DFT results

Within mBJ, Sb₆S₂Se₂Te₅ (C2/m) is found to have a calculated maximum gap around the Fermi energy of 0.512 eV and a calculated energy separation between the highest filled and lowest empty states of 0.512 eV.

Within DD-r²SCANH, the point defect Co_{Ni} (site 1 of 2) in cesium nickel trifluoride (CsNiF₃) (R3m) (1 in 6) is found to have a calculated maximum gap around the Fermi energy of 7.825 eV, a calculated energy separation between the highest filled and lowest empty states of 7.825 eV, a net spin magnetization integrated over the cell of 5 μB and a largest on-site spin moment of 2.757 μB.

Within DFT-PBEsol, Mg substituting for Ti in anatase TiO2 (I41/amd) (1 in 10) is found to have a calculated maximum gap around the Fermi energy of 2.147 eV and a calculated energy separation between the highest filled and lowest empty states of 0.000 eV. In the lab, undoped TiO2 (anatase, I41/amd) shows a band gap of 3.2 eV (bulk value).

The point defect Eu_{Gd} in gadolinium vanadate (GdVO₄) (I4₁/amd) (1 in 6) was studied in DFT-HSE06 (remark: doubtful), where its calculated maximum gap around the Fermi energy equals 2.770 eV.

Within DFT-HSE06, Ru substituting for Zr in ZrSe3 (P21/m) (1 in 8) is found to have a calculated maximum gap around the Fermi energy of 1.073 eV and a calculated energy separation between the highest filled and lowest empty states of 1.073 eV. In the lab, undoped ZrSe3 (ZrSe3 type, P21/m) shows an optical gap of 1.25 eV.

The point defect La_{Ca} in Ca₂NI (P6₃/mmc) (1 in 16) was studied in DD-r²SCANH, where its calculated maximum gap around the Fermi energy equals 3.242 eV and its calculated energy separation between the highest filled and lowest empty states equals 0.000 eV.

Within RS-DDH, the neutral point defect V_{Na} (site 2 of 2) in YNa₂KI₆ (R3) (30-atom cell) is found to have a calculated maximum gap around the Fermi energy of 4.371 eV, a calculated energy separation between the highest filled and lowest empty states of 0.000 eV, a net spin magnetization integrated over the cell of 1 μB and a largest on-site spin moment of 0.124 μB.

Within vdW-DF-cx, the point defect Se_{Zn} in spinel zinc gallate (Fd3̄m) (25% Se) (remark: doubtful) is found to have a calculated maximum gap around the Fermi energy of 0.782 eV.

Within N12-SX, the point defect Mg_{Bi} in Bi₂Ca₂Se₅ (P3̄m1) (1 in 8) is found to have a calculated maximum gap around the Fermi energy of 1.478 eV and a calculated energy separation between the highest filled and lowest empty states of 0.000 eV.

The point defect S_{O} (next to 1 B and 1 P) in barium borophosphate (BaBPO₅) (P3₁21) (1 in 15) was studied in HSE12, where its calculated maximum gap around the Fermi energy equals 7.441 eV and its calculated energy separation between the highest filled and lowest empty states equals 7.441 eV.

A neutral Pb-on-Cr antisite in K2PbCr2O8 (R-3m) (26-atom cell) was studied in DFT-HSE06 (remark: doubtful: the cell's symmetry or starting geometry may have kept it from a lower structure), where its calculated maximum gap around the Fermi energy equals 1.798 eV and its calculated energy separation between the highest filled and lowest empty states equals 0.000 eV.

AlInYN₃ (P2₁) was studied in evGW0@r²SCAN, where its calculated maximum gap around the Fermi energy equals 3.192 eV and its calculated energy separation between the highest filled and lowest empty states equals 3.192 eV.

lanthanum fluoride molybdate (LaMoO₄F) (C2/m) was studied in rVV10, where its calculated maximum gap around the Fermi energy equals 3.768 eV and its calculated energy separation between the highest filled and lowest empty states equals 3.768 eV.

Within PBEsol+D3(BJ), the point defect P_{Se} (6-fold site) in Sb₂Se₂Te (R3m) (1 in 14) is found to have a calculated maximum gap around the Fermi energy of 0.419 eV and a calculated energy separation between the highest filled and lowest empty states of 0.000 eV.

The point defect Y_{Ca} in scheelite calcium tungsten oxide (12.5% Y) was studied in DFT-HSE06, where its calculated maximum gap around the Fermi energy equals 4.675 eV, its calculated energy separation between the highest filled and lowest empty states equals 0.000 eV, its net spin magnetization integrated over the cell equals 1 μB and its largest on-site spin moment equals 0.353 μB.

Within DFT-PBEsol, the point defect Nb_{Hf} in Hf₂LaNaO₆ (Imm2) (1 in 8) (remark: doubtful: the moment doesn't fit the electron count, so bands are partly filled on this k-mesh) is found to have a calculated maximum gap around the Fermi energy of 3.097 eV and a calculated energy separation between the highest filled and lowest empty states of 0.000 eV.